First-principles data

At the DFT-r2SCAN level, monoclinic CrCaKO4F (P21/c, no. 14) shows a formation enthalpy of -2.65 eV per atom. At the r²SCAN, Reuss's bound at 300 K level, α-terbium metaborate shows a B_R (300 K, r2SCAN) of 111.1 GPa. When the (110) surface of ZnSe (F-43m) is measured, the ionisation energy is 6.82 eV ((110) face, photothreshold). According to r²SCAN+rVV10, zinc-blende ZnSe (110) has an ionisation energy of 5.95 eV. According to DFT-HSE06, monoclinic SnBe4As11 (C2/m, no. 12) has a theoretical smallest direct band-gap energy E_g,dir of 0.57 eV. According to DFT-r2SCAN, tetragonal AlNiSi (P42/mmc, no. 131) has a mean atomic volume of 13.7 Å³ per atom. According to perturbation theory (r²SCAN), alpha-germanium monotelluride (temperature: 600, bands: hse06, carriers: electrons, doping: 19) has an ε_∞ (AMSET input) of 36.9. According to DFT-PBEsol, rhombohedral Ti3B2C2 (R-3m, no. 166) has a mean atomic volume of 9.3 Å³ per atom. According to DFT-r2SCAN, monoclinic Al2PON3 (P21/m, no. 11) has a formation enthalpy of -1.59 eV per atom. According to DFT-PBEsol, tetragonal TiGe2O6 (P42/mnm, no. 136) (temperature: 300, grain: 20) has a κ_L in the highest-conductivity direction (BTE, PBEsol, 300 K) of 17.98 W m-1 K-1, an orientation-averaged κ_ph at 300 K with all elements monoisotopic, from PBEsol Boltzmann transport of 15.49 W m-1 K-1, a four-phonon scattering fraction for heat-carrying phonons at 300 K (BTE, PBEsol) of 4.6 %, a phonon mean free path at 50% cumulative lattice thermal conductivity at 300 K (BTE, PBEsol) of 41.6 nm, an a-axis lattice thermal conductivity at 300 K (BTE, PBEsol) of 13.74 W m-1 K-1 and a κ_ph,b (300 K, PBEsol BTE) of 13.74 W m-1 K-1. At the DFT-r2SCAN level, Mg3B4O (R-3m) shows a D_calc of 2.87 g/cm³, a signed distance to the hull of all other phases (positive above) of 51 meV/atom, an E_coh of 4.92 eV per atom and a DOS(E_F) of 0.17 per eV per atom. According to DFT-r2SCAN, triclinic Ti4Sc7N12 (013) (P-1, no. 2) has a surface energy σ of 1.30 J/m². At the r²SCAN+U level, K2Ti4O9 (C2/m) shows a modulus of rigidity (G) of 48 GPa and an elastic modulus (E) of 126 GPa.